Calculated properties

GaN (gallium nitride), (Mn_Ga–Sn_Ga) defect complex, charge +1, spin 2, about C1 symmetry, nucleus: Ga with 4 N at 1.94 to 1.95 Å, 3.12 Å from the atom with the most spin, mean of 2 alike
functional: PBEsol on HSE06 geometries
quadrupole coupling eQVzz/h of ⁶⁹Ga: 3.78 MHz
net spin on the atom (in its Voronoi cell): 0.015 electrons

β-gallium oxide, (C_O–Zn_Ga) defect complex, charge 0, spin 1/2, on the Ga site with 4 O at a mean 1.84 Å and the O site with 3 Ga at a mean 1.87 Å, about C1 symmetry, nucleus: Ga with 4 O at 1.92 to 2.18 Å and 1 C at 2.00 Å, 2.0 Å from the atom with the most spin
functional: PBEsol on HSE06 geometries
quadrupole coupling eQVzz/h of ⁶⁹Ga: -39.7 MHz
net spin on the atom (in its Voronoi cell): 0.005 electrons